We ran the mean of r²SCAN and BEEF-vdW on oxygen adsorbed on Pd(111) strained by +4% and found that its O adsorption energy at 1/4 ML is -1.52 eV, its O adsorption energy from 1/4 to 1/2 ML is -0.92 eV, its upright O vibration at 1/4 ML is 390 cm⁻¹ and its energy of swapping the top two layers under oxygen is 0.00 eV/atom.
When oxygen on Ru(0001) at -3% strain is calculated with r²SCAN (our DFT code, four layers), the O adsorption energy at 1/4 ML is -2.81 eV.
When chemisorbed oxygen on Al(111) is calculated with HSE06 (our DFT code, free layers: 2, k points: 16, layers: 4), the O adsorption energy at 1/4 ML is -4.40 eV and the change in work function at 1/4 ML is -0.13 eV.
When oxygen on a monolayer of Cu on Ru(0001) at +3% strain is calculated with BEEF-vdW (VASP, free layers: 2, k points: 12, layers: 4), the O adsorption energy at 1/4 ML is -1.78 eV, the O adsorption energy from 1/4 to 1/2 ML is -0.77 eV and the O adsorption energy from 1/2 to 1 ML is 0.56 eV.
When oxygen on +4.2%-strained Ir_ML/Pd/Cu(111) is calculated with HSE06 (our DFT code, k points: 12), the O adsorption energy at 1/4 ML is -2.30 eV and the change in work function at 1/4 ML is 0.12 eV.
We ran r²SCAN (VASP, free layers: 3, k points: 12, layers: 6) on oxygen adsorbed on Pt(111) strained by +2.4% and found that its O adsorption energy at 1/4 ML is -1.45 eV.
We ran the mean of r²SCAN and BEEF-vdW on O on Al–Rh–Al(111) under +2% strain and found that its O adsorption energy at 1/4 ML is -4.38 eV, its O adsorption energy from 1/4 to 1/2 ML is -4.58 eV, its O adsorption energy from 1/2 to 1 ML is -5.30 eV, its change in work function at 1/4 ML is 0.31 eV, its upright O vibration at 1/4 ML is 439 cm⁻¹ and its energy of swapping the top two layers under oxygen is 2.3 eV/atom.
When an O adlayer on a monolayer Tc film atop Ru on the Ir(111) substrate is calculated with r²SCAN (VASP, free layers: 2, k points: 12, layers: 7), the O adsorption energy at 1/4 ML is -3.86 eV and the O adsorption energy from 1/4 to 1/2 ML is -3.63 eV.
When oxygen on a monolayer of Cr on Mo on Cr(110) is calculated with the mean of r²SCAN and BEEF-vdW (remark: a layer is far from its own lattice), the O adsorption energy at 1/4 ML is -4.71 eV, the O adsorption energy from 1/4 to 1/2 ML is -3.84 eV and the energy of swapping the top two layers under oxygen is 0.15 eV/atom.
We ran r²SCAN (VASP, free layers: 2, k points: 12, layers: 4) on oxygen on a monolayer of Ir on Ir on Pd(111) at +0.6% strain and found that its O adsorption energy at 1/4 ML is -1.90 eV.
When the -1.3%-strained Pd(1 ML)/Ru(0001) surface with adsorbed oxygen is calculated with BEEF-vdW (Quantum ESPRESSO, free layers: 2, k points: 12, layers: 7), the O adsorption energy at 1/4 ML is -0.43 eV.
We ran the mean of r²SCAN and BEEF-vdW on oxygen on a monolayer of Co on Ni on Co(0001) at -4.5% strain and found that its O adsorption energy at 1/4 ML is -2.40 eV, its O adsorption energy from 1/4 to 1/2 ML is -1.27 eV and its energy of swapping the top two layers under oxygen is 0.15 eV/atom.
We ran HSE06 (our DFT code, free layers: 3, k points: 12, layers: 6) on oxygen on a monolayer of Mo on Rh on Ir(111) and found that its O adsorption energy at 1/4 ML is -4.26 eV, its O adsorption energy from 1/4 to 1/2 ML is -4.38 eV and its change in work function at 1/4 ML is -0.22 eV.
We ran the mean of r²SCAN and BEEF-vdW on oxygen on a monolayer of Ag on Au(111) at +6% strain and found that its O adsorption energy at 1/4 ML is -0.76 eV, its change in work function at 1/4 ML is 1.09 eV and its energy of swapping the top two layers under oxygen is -0.032 eV/atom.
We ran HSE06 (our DFT code, free layers: 2, layers: 4) on oxygen adsorbed on Co(0001) strained by +1% and found that its O adsorption energy at 1/4 ML is -2.80 eV and its change in work function at 1/4 ML is 1.15 eV.
We ran HSE06 (our DFT code) on oxygen adsorbed on Ni(111) strained by -4.5% and found that its O adsorption energy at 1/4 ML is -1.64 eV, its O adsorption energy from 1/4 to 1/2 ML is -0.59 eV and its change in work function at 1/4 ML is 2.52 eV.
When O on 2 ML Co/Cu(111) is calculated with BEEF-vdW (VASP), the O adsorption energy at 1/4 ML is -2.47 eV.
We ran the mean of r²SCAN and BEEF-vdW on an O adlayer on a monolayer Ir film atop Pd on the Os(0001) substrate and found that its O adsorption energy at 1/4 ML is -2.10 eV and its energy of swapping the top two layers under oxygen is -0.17 eV/atom.
We ran HSE06 (VASP, free layers: 2, k points: 12, layers: 4) on oxygen adsorbed on Ag(111) strained by -4% and found that its O adsorption energy at 1/4 ML is 0.34 eV and its change in work function at 1/4 ML is 1.75 eV.
We ran the mean of r²SCAN and BEEF-vdW on oxygen on Re(0001) at -3% strain and found that its O adsorption energy at 1/4 ML is -3.32 eV and its energy of swapping the top two layers under oxygen is 0.00 eV/atom.
We ran the mean of r²SCAN and BEEF-vdW on the +10%-strained Cd(1 ML)/Au(111) surface with adsorbed oxygen and found that its O adsorption energy at 1/4 ML is -1.59 eV, its O adsorption energy from 1/4 to 1/2 ML is -1.45 eV, its O adsorption energy from 1/2 to 1 ML is 0.15 eV, its change in work function at 1/4 ML is 0.37 eV, its upright O vibration at 1/4 ML is 273 cm⁻¹ and its energy of swapping the top two layers under oxygen is 0.53 eV/atom.
When oxygen on +3%-strained Rh_ML/Os/Ru(0001) is calculated with BEEF-vdW (Quantum ESPRESSO, free layers: 2, k points: 12, layers: 4), the O adsorption energy at 1/4 ML is -1.72 eV and the change in work function at 1/4 ML is 1.04 eV.
When O on Ru–Rh–Ru(0001) under -1% strain is calculated with PET-MAD (a learned potential), the O adsorption energy at 1/4 ML is -3.76 eV, the O adsorption energy from 1/4 to 1/2 ML is -3.45 eV, the O adsorption energy from 1/2 to 1 ML is -2.51 eV and the upright O vibration at 1/4 ML is 531 cm⁻¹.
When oxygen on Fe(110) at +3% strain is calculated with RPA (VASP, free layers: 2, k points: 12, layers: 4), the O adsorption energy at 1/4 ML is -3.26 eV.